Calculated properties

| Compound | Symmetry | System | Method | Remark | Result |
|---|---|---|---|---|---|
| SrOsFeO<sub>6</sub> | P-31m, #162 | - | r²SCAN | not the ground state | magnetic moment 0.32 μB/atom |
| FeBi<sub>3</sub>O<sub>7</sub> | C222<sub>1</sub>, #20 | - | LDA+U | not the ground state | N(E) within ~0.4 eV of E<sub>F</sub> 0.315 states/eV per atom; spin polarization near the Fermi level 28.82 %; largest local spin magnetic moment μ<sub>spin</sub> 3.390 Bohr magnetons |
| Ga<sub>2</sub>Al<sub>2</sub>N<sub>3</sub>Sb | R3m, #160 | - | r²SCAN | - | mean atomic volume 14.9 A^3/atom |
| ordered TiSe<sub>1.5</sub>Te<sub>0.25</sub>S<sub>0.25</sub> | P1, #1 | lattice parameters set to Mo<sub>4</sub>Se<sub>6</sub>TeS values | HSE06+D3(BJ) | - | calculated band-gap energy 0.00 eV |
| Sc<sub>2</sub>TiO | P6<sub>3</sub>/mmc, #194 | lattice parameters set to Sc<sub>2</sub>ZrO values | HSE | - | calculated band-gap energy 0.00 eV |
| Mo<sub>3</sub>RuCN | Imm2, #44 | ε_[100] = -1%, uniaxial | r²SCAN | - | a 4.124 angstrom; length of lattice vector b 4.185 angstrom; c-axis length 8.321 angstrom; ρ 9.594 g/cm3; avg. NN distance r<sub>NN</sub> 2.083 angstrom; shortest center-to-vertex distance in the Ru coordination polyhedron 2.080 angstrom |
| Nb4P5 | I4/m | -1% biaxial strain in the (001) plane | GGA-PBEsol | - | mean atomic volume 16.2 A^3/atom |
| Pt<sub>8</sub>Cd | I4/mmm, #139 | - | PET-MAD-S 1.6 (machine-learned potential) | - | mean atomic volume 15.7 A^3/atom |